DFT results

The reaction Ru(tmm)(CO)3 → Ru(tmm)(CO)2* + CO (Ru(tmm)(CO)3 = tricarbonyl(trimethylenemethane)ruthenium) at a full inhibitor layer of HCOOH (bound by HCOOH + OH* → CHO2* + H2O; 1.4 per nm²) on methylated amorphous SiO2 (a model of SiOCH), with 2.8 Si-CH3 and 1.4 OH per nm² (1.45 nm² cell, gas at 10 Pa) was studied in transition-state theory on HSE06-D3(BJ)//r²SCAN+rVV10 (remark: not checked against measurements; one patch of a glass that a learned potential made; the slab may have a lower form; with estimated vibrations), where its Arrhenius activation energy of desorption of the gaseous product (250 °C) equals 0.22 eV and its log10 of the rate constant of desorption of the gaseous product in s⁻¹ (250 °C) equals 11.9.

The reaction O-H* + Ti(NMe2)4 → O-Ti(NMe2)3* + HNMe2 (Ti(NMe2)4 = tetrakis(dimethylamido)titanium) at a full inhibitor layer of aniline (bound by aniline + OH* → C6H6N* + H2O; 2.7 per nm²) on a-TiO₂ with a surface OH coverage of 4.1 per nm² (1.46 nm² cell, gas at 10 Pa) was studied in transition-state theory on HSE06-D3(BJ)//r²SCAN+rVV10 (remark: not checked against measurements; a surface atom is drawn up, over an unknown barrier; one patch of a glass that a learned potential made; with estimated vibrations), where its Arrhenius activation energy of desorption of the gaseous product (250 °C) equals 1.09 eV and its log10 of the rate constant of desorption of the gaseous product in s⁻¹ (250 °C) equals 7.7.

The reaction NH2* + MeSH → SMe* + NH3 (MeSH = methanethiol) on amorphous Si₃N₄ with surface densities of 4.3 NH₂ and 4.3 NH per nm² (1.16 nm² cell, gas at 10 Pa) was studied in transition-state theory on ωB97M-V//r²SCAN+rVV10 (remark: not checked against measurements; its edge-sharing tetrahedra may be unusually reactive; one patch of a glass that a learned potential made; the slab has a lower form), where its Arrhenius activation energy of desorption of the gaseous product (250 °C) equals 0.46 eV and its log10 of the rate constant of desorption of the gaseous product in s⁻¹ (250 °C) equals 10.2.

The reaction C5H7N2* + H2 → IMe + H* at a full inhibitor layer of 1,3-dimethylimidazol-2-ylidene (bound by IMe → C5H7N2* + ½ H2; 2.6 per nm²) on Mo (110), bare (1.54 nm² cell, gas at 10 Pa) was studied in transition-state theory on optB88-vdW//r²SCAN+rVV10 (remark: r2SCAN+rVV10 missed its lab check on layers' densities and losses), where its Arrhenius activation energy of desorption of the gaseous product (250 °C) equals 2.62 eV and its log10 of the rate constant of desorption of the gaseous product in s⁻¹ (250 °C) equals -5.7.

Within transition-state theory on r²SCAN+rVV10, the reaction [C4H10O3P]H* + Hf(NEtMe)4 → [C4H10O3P]Hf(NEtMe)3* + HNEtMe (Hf(NEtMe)4 = tetrakis(ethylmethylamido)hafnium) at a full inhibitor layer of butylphosphonic acid (bound by BuPO3H2 + OH* → PC4H10O3* + H2O; 3.3 per nm²) on a-HfO₂ with a surface OH coverage of 6.7 per nm² (1.19 nm² cell, gas at 10 Pa) (remark: not checked against measurements; one patch of a glass that a learned potential made; with estimated vibrations) is found to have a Arrhenius activation energy of desorption of the gaseous product (250 °C) of 0.51 eV, a log10 of the prefactor of desorption of the gaseous product in s⁻¹ (250 °C) of 16.5 and a log10 of the rate constant of desorption of the gaseous product in s⁻¹ (250 °C) of 11.6.

Within transition-state theory on r²SCAN+rVV10, the reaction O-H* + MoCl5 → O-MoCl4* + HCl on hydroxylated m-ZrO₂(1̄11), bridging OH coverage 4.5 nm⁻² (1.33 nm² cell, gas at 10 Pa) (remark: not checked against measurements; with estimated vibrations) is found to have a Arrhenius activation energy of desorption of the gaseous product (250 °C) of 0.51 eV, a log10 of the prefactor of desorption of the gaseous product in s⁻¹ (250 °C) of 15.7 and a log10 of the rate constant of desorption of the gaseous product in s⁻¹ (250 °C) of 10.8.

The reaction [C4H9S]* + AlMe3 → Me* + [C4H9S]AlMe2 (AlMe3 = trimethylaluminium) at a full inhibitor layer of butanethiol (bound by BuSH → C4H9S* + ½ H2; 5.7 per nm²) on Ru (0001), bare (1.57 nm² cell, gas at 10 Pa) was studied in transition-state theory on r²SCAN+rVV10 (remark: not checked against measurements; with estimated vibrations), where its Arrhenius activation energy of desorption of the gaseous product (250 °C) equals 1.12 eV, its log10 of the prefactor of desorption of the gaseous product in s⁻¹ (250 °C) equals 20.4 and its log10 of the rate constant of desorption of the gaseous product in s⁻¹ (250 °C) equals 9.6.

Within transition-state theory on r²SCAN+rVV10, the reaction O-H* + Ru(EtCp)(dmpd) → O-Ru(EtCp)* + Hdmpd (Ru(EtCp)(dmpd) = (2,4-dimethylpentadienyl)(ethylcyclopentadienyl)ruthenium) on a-Ta₂O₅ with a surface OH coverage of 4.7 per nm² (1.27 nm² cell, gas at 10 Pa) (remark: not checked against measurements; one patch of a glass that a learned potential made; the slab has a lower form; with estimated vibrations) is found to have a Arrhenius activation energy of desorption of the gaseous product (250 °C) of 1.89 eV, a log10 of the prefactor of desorption of the gaseous product in s⁻¹ (250 °C) of 19.6 and a log10 of the rate constant of desorption of the gaseous product in s⁻¹ (250 °C) of 1.4.